formula & system & theory & remark & Sn 3d binding energy shift with respect to the pristine bulk [eV] \\
\hline
rutile SnO2 & As_Sn, charge +1, atom: Sn with 6 O at 2.03 to 2.13 Å, 3.2 Å from the defect & PBEsol ΔSCF on r2SCAN geometries & such values missed their lab check, which had only other elements & 0.51 \\